First-principles data

At the RPBE at r²SCAN's lattice level, Si-site B adjacent to Si-site P (B_Si–P_Si) in 4H-CSi (4H polytype, charge 0, Cs symmetry, local vibrational mode: the highest of 3 found about its light atoms, mostly of atoms other than the defect's P and B, in a phonon gap) (remark: its lab check passed, but had no case like this; the defect has a further local mode, which wasn't calculated) shows a harmonic wavenumber of 717 cm-1.
According to RPBE//rev-vdW-DF2, the reaction 2 Ni(s) + O2(g) → 2 NiO(s) (remark: not checked against measurements) has an electronic reaction energy of -2.08 eV, a reaction free energy with each gas at 1 bar (200 °C) of -1.22 eV, a reaction free energy with each gas at 1 bar (300 °C) of -1.05 eV and a reaction free energy with each gas at 1 bar (400 °C) of -0.88 eV.
At the HSE06 level, Ga-site Ca adjacent to Ga-site Hf (Ca_Ga–Hf_Ga) in beta-Ga₂O₃ (C2/m, monoclinic) (charge +1, spin 1/2, on the Ga site with 6 O at a mean 2.00 Å and the Ga site with 6 O at a mean 2.00 Å, about C1 symmetry, nucleus: O with 3 Ga at 1.86 to 1.95 Å, 2.75 Å from the atom with the most spin) shows a principal ¹⁷O hyperfine value (smallest in size) of -0.77 MHz, a principal ¹⁷O hyperfine value (middle in size) of -1.10 MHz, a principal ¹⁷O hyperfine value (largest in size) of -24.6 MHz and a core-polarization part of the isotropic ¹⁷O hyperfine coupling of 6.32 MHz.
According to ωB97M-V/C-PCM//B3LYP-D4, the Sn-O bond-breaking step in wet etching of a tin-oxo resist by aqueous H₃PO₄ (cluster model Sn(CH₃)(OH)₂-OSn(OH)₂CH₃) (3 further explicit waters, etchant at 1 mol/L, a path on which the metal first binds the new group) (remark: this method missed its lab check; a deeper minimum may come first, from which it would be higher; rough, as its top isn't a saddle; the metal has fewer neighbors than in many solids, so may react far more easily than its film; the metal may hold too few waters; ωB97M-V's barriers on metals are below measured ones; forms with a further bridge, which can be much lower, were left out) has a Gibbs energy barrier at 25 °C (largest rise from the reactants or any minimum reached first) of 20.4 kJ/mol.
At the PBEsol on r²SCAN+rVV10 geometries level, a free-standing (100) film of 8 cation layers cut from tetragonal (P42/nmc) Hf0.5Zr0.5O2 (indexed on a 3.6 × 3.6 × 5.2 Å cell, Hf and Zr in alternate planes, with 1 NH3 taken up on each face per 37 Å² cell) (remark: not checked against measurements; it may have no barrier to the lower form; only metastable) shows a surface energy (mean of both faces, relative to the crystal and free NH3 at 0 K) of 0.90 J/m² and an energy relative to the bulk monoclinic (P21/c) phase and free NH3 at 0 K of 365.7 meV per cation.
According to LDA on r²SCAN+rVV10 geometries, a free-standing (101)-oriented anatase TiO₂ film (I41/amd, 6 cation layers thick) (2×1 cell, bare, doped with 2 Gd for Ti and 1 O vacancy per 39 Å² cell, dopants in the middle layers) (remark: not checked against measurements) has a solution energy (taking up bixbyite Gd2O3 and giving off rutile TiO2) of 1.067 eV per Gd and a magnitude of the change on doping in the vacuum-level step of 0.24 eV.
According to r²SCAN on HSE06 geometries, Hf-site Ti adjacent to a Li interstitial defect (Ti_Hf–Liᵢ) in m-HfO₂ (charge 0, spin 1/2, about C1 symmetry, nucleus: O with 1 Ti at 2.02 Å and 2 Hf at 2.03 Å, 2.02 Å from the atom with the most spin) (remark: in a test radical the isotropic part was over 25% off the all-electron value) has an isotropic ¹⁷O hyperfine coupling a of 0.50 MHz and an axial ¹⁷O hyperfine coupling b (A∥ = a + 2b) of -2.15 MHz.
According to ωB97M-V/C-PCM//B3LYP-D4, Si(SiH₃)₃-Br + HF₂⁻ (Si-Br cleavage in water, cluster model of halogen-etched Si) (4 further explicit waters, etchant at 1 mol/L, associative path) (remark: this method missed its lab check; rough, as its top isn't a saddle) has a Gibbs energy barrier at 25 °C (largest rise from the reactants or any minimum reached first) of 20.7 kJ/mol and a log10 of the Eyring rate per bond in s⁻¹ (25 °C, 1 mol/L of etchant) of 9.2.